Computed values

With DFT (PBEsol), we obtain for the step along [1-11] on the (110) surface of RuAl (Pm-3m) (unreconstructed, one layer high, from the vicinal (4 3 -1) surface with terraces 8.5 Å wide, mean over the Al atoms with 10 neighbours within 3.09 Å) an outward relaxation perpendicular to the vicinal surface relative to the bulk-terminated position of -0.02 Å and a mean bond strain with respect to the bulk crystal of -0.3 %.

Calculations on the step edge parallel to [1-10] between (110) terraces of MoSi2 (C11b structure, unreconstructed, one layer high, from the vicinal (1 1 -1) surface with terraces 7.8 Å wide, third lowest-energy edge termination in PBEsol at midway chemical potentials, whose least coordinated atom is Mo with 5 neighbours, with 1 fewer Si atom per period than the crystal and its terraces would have, for the Si atom with 9 neighbours within 3.13 Å) with DFT (PBEsol) yield an outward relaxation perpendicular to the vicinal surface relative to the bulk-terminated position of 0.12 Å and a mean bond strain with respect to the bulk crystal of 0.7 %.

Calculations on the step along [011] on the Al-terminated (100) surface of AlNi (Pm-3m) (unreconstructed, one layer high, from the vicinal (3 -1 1) surface with terraces 6.1 Å wide, third lowest-energy edge termination in PBEsol at midway chemical potentials, whose least coordinated atom is Al with 4 neighbours, with 1 more Al atom per period than the crystal and its terraces would have, for the Al atom with 9 neighbours within 2.98 Å) with DFT (PBEsol) yield an outward relaxation perpendicular to the vicinal surface relative to the bulk-terminated position of 0.02 Å and a mean bond strain with respect to the bulk crystal of 1.0 %.

With DFT (r2SCAN), we obtain for a CoSi2(111) slab (Fm-3m) (fluorite-type structure, 15.3 Å slab, relaxed in the 1×1 cell, cut between atomic planes 1.53 Å apart, with Si outermost on both sides, for the Si atom 1.42 Å below the outermost atom) an outward displacement from the ideal bulk position of 0.00 Å, a lateral atomic relaxation from the bulk-truncated position of 0.00 Å, a partial charge from Bader analysis of 0.62 e and a d_min(Si-Co) of 2.302 Å.

With DFT (PBEsol), we obtain for the step along [010] on the (100) surface of Mo (Im-3m) (unreconstructed, one layer high, from the vicinal (501) surface with terraces 7.8 Å wide, for the Mo atom with 8 neighbours within 3.25 Å) an outward relaxation perpendicular to the vicinal surface relative to the bulk-terminated position of -0.21 Å, a mean bond strain with respect to the bulk crystal of -3.2 % and a centroid of the occupied d-projected DOS with respect to E_F of -2.09 eV.